Computed values

When CoO2H (space group #60) is calculated with r²SCAN+rVV10, the crystallographic density D_x is 5.68 g/cc, the signed distance to the hull of all other phases (positive above) is 21 meV per atom and the cohesive energy is 4.54 eV atom⁻¹. As measured, CoO2H (R-3m) has a density of 4.72 g/cm³.
When MgZnBeS3 (space group Pca21) is calculated with r²SCAN+rVV10, the crystallographic density D_x is 2.93 g/cc, the signed distance to the hull of all other phases (positive above) is 41 meV per atom and the cohesive energy is 4.03 eV atom⁻¹.
When LaTaCuSi (space group #51) is calculated with DFT (r2SCAN), the crystallographic density D_x is 8.38 g/cc, the signed distance to the hull of all other phases (positive above) is 83 meV per atom, the cohesive energy is 5.56 eV atom⁻¹ and the D(E_F) is 0.52 per eV per atom.
When CoVWN4 (space group #1) is calculated with DFT (r2SCAN), the crystallographic density D_x is 5.94 g/cc, the signed distance to the hull of all other phases (positive above) is 243 meV per atom, the cohesive energy is 5.57 eV atom⁻¹ and the D(E_F) is 0.36 per eV per atom.
When Mg2PtAs (space group P63/mmc) is calculated with DFT (r2SCAN), the crystallographic density D_x is 7.36 g/cc, the signed distance to the hull of all other phases (positive above) is 321 meV per atom, the cohesive energy is 3.50 eV atom⁻¹ and the D(E_F) is 0.42 per eV per atom.
We ran r²SCAN+U on BaYNiO4 (space group #62) and found that its crystallographic density D_x is 6.33 g/cc and its signed distance to the hull of all other phases (positive above) is 44 meV per atom.
When Ca2MnOsO6 (space group #14) is calculated with r²SCAN+U, the crystallographic density D_x is 6.15 g/cc and the signed distance to the hull of all other phases (positive above) is -5 meV per atom.
We ran DFT (r2SCAN) on Co13Pt3 (space group #160) and found that its crystallographic density D_x is 11.93 g/cc, its signed distance to the hull of all other phases (positive above) is 34 meV per atom, its cohesive energy is 4.96 eV atom⁻¹ and its D(E_F) is 0.66 per eV per atom.
We ran r²SCAN+rVV10 on BiSc2O5 (space group P21/c) and found that its crystallographic density D_x is 6.26 g/cc, its signed distance to the hull of all other phases (positive above) is 50 meV per atom and its cohesive energy is 5.99 eV atom⁻¹.
We ran r²SCAN+rVV10 on AgSbTe3 (space group #5) and found that its crystallographic density D_x is 6.75 g/cc, its signed distance to the hull of all other phases (positive above) is 25 meV per atom and its cohesive energy is 2.76 eV atom⁻¹.
We ran DFT (r2SCAN) on B3AsO6 (space group #146) and found that its crystallographic density D_x is 2.88 g/cc, its signed distance to the hull of all other phases (positive above) is 10 meV per atom and its cohesive energy is 6.06 eV atom⁻¹.
When Ca2Bi2(PO4)3Cl (space group #1) is calculated with r²SCAN+rVV10, the crystallographic density D_x is 4.77 g/cc and the cohesive energy is 5.30 eV atom⁻¹.